First-principles data

compound, symmetry, case, theory, result
trigonal LiAlW2O8, #164, -, hybrid DFT (HSE06), density 5.644 g/cm³; mean distance to the nearest neighbour 1.821 Å; lattice constant a 5.590 Å; lattice constant c 5.757 Å; mean distance from the Li site to its 20 nearest neighbours 2.996 Å
C6H11AuCl2S3, P212121, "+2% uniaxial strain along [001], other dimensions held", rVV10, mean electron effective mass 1.84 m_e
monoclinic ordered Cs1.5K0.5AgAs, #6, lattice parameters set to Cs3KAg2P2 values, DFT (PBEsol), transverse speed of sound in a polycrystal 1.336 km/s; elastic Debye temperature 140.6 K
cubic RhCoAl2, #225, -, WC, density of states within about 0.4 eV of the Fermi level 0.410 states/eV per atom